Simulation summary

formula, space group, case, theory, remark, result
magnesium iron rhodium germanide Mg2FeRh4Ge, "P4/mmm, tetragonal", -, DFT-r2SCAN, -, average DOS within approximately ±0.4 eV of the Fermi level 0.238 states/eV per atom; near-EF spin polarization -0.91 %; maximum spin magnetic moment on a single atom 3.538 μ_B
MgCd2SeTe2, "Imm2, orthorhombic", "substitutional Hg on the Cd site (next to 2 Se and 2 Te), 1 in every 10 substituted", r2SCAN+D3(BJ)+SOC, doubtful: it includes the strain energy of another functional's geometry, substitutional energy 0.8 eV
indium gallium aluminum antimonide InGa2AlSb4, "I-42m, tetragonal", -, DFT-r2SCAN, -, lattice parameter a 6.246 Å; unit cell dimension c 12.51 Å
Sc2SbS, R3m, "(11-20) surface, 7.4 Å film", DFT-r2SCAN, -, surface energy γ 1.0 J m⁻²
Ta8Au intermetallic, "I4/mmm, tetragonal", -, DFT-r2SCAN, -, lattice parameter a 9.662 Å; unit cell dimension c 3.450 Å; ρ_calc 16.96 g/cc; average nearest-neighbour interatomic distance 2.838 Å; minimum nearest-neighbour distance 2.814 Å
niobium aluminum carbide Nb4AlC3, "P63/mmc, hexagonal", "substitutional Mg on the Al site, 16.7% Mg doping", DFT-r2SCAN, -, "lattice parameter a 3.143 Å; unit cell dimension c 24.40 Å; ⟨dNN⟩ (dopant site, 12-fold coordination) 3.053 Å; volumetric strain based on volume per atom 0.625 %"
Mn3Re3Cd2Ge4, Cmmm, -, PBEsol+SOC, -, total magnetic moment per atom 0.7 Bohr magnetons per atom
In4P3As, "R3m, rhombohedral", "(11-20)-oriented surface, 6.3-Å-thick slab", DFT-r2SCAN, -, E_vac − E_CBM 4.5 eV
cesium zinc silicide Cs2ZnSi, "Cmcm, orthorhombic", -, DFT-r2SCAN, doubtful, me* 0.49 mₑ
K2TiBr4I2, C2/m, "(001) surface, 18.7 Å film", MS0, -, ionization potential (IP) 6.3 eV
LiSbS, "P21/m, monoclinic", "(010)-oriented surface, 10.9-Å-thick slab", DFT-r2SCAN, "doubtful: the cells may differ in a second way, such as a distortion that only some of them made, so their differences needn't come from the stated change", surface energy γ 0.5 J m⁻²
MgZn5S3Te3, "P3m1, trigonal", -, HSE12s, -, theoretical largest energy gap near the Fermi level 1.207 eV; theoretical gap between the highest occupied and lowest unoccupied levels 1.207 eV
D019 MoIr3, -, "substitutional In on the Ir site, 1 in every 18 substituted", DFT-PBEsol, -, average DOS within approximately ±0.4 eV of the Fermi level 0.681 states/eV per atom
MgCuAs, P3m1, "neutral Cu vacancy (7-fold site), 54-atom cell", DFT-PBEsol, "doubtful: the average over energy may be far from the value at the Fermi level itself, and can even change the other way", average DOS within approximately ±0.4 eV of the Fermi level 0.097 states/eV per atom
trigonal Na3InCl6, "P-31c, trigonal", "(0001)-oriented surface, 12.4-Å-thick slab", DFT-HSE06, -, theoretical minimum direct band gap 5.390 eV
Hf4Co7Ge6, Im-3m, "V substituting for Co (6-fold site), 1 in 14", MS0, -, average DOS within approximately ±0.4 eV of the Fermi level 0.496 states/eV per atom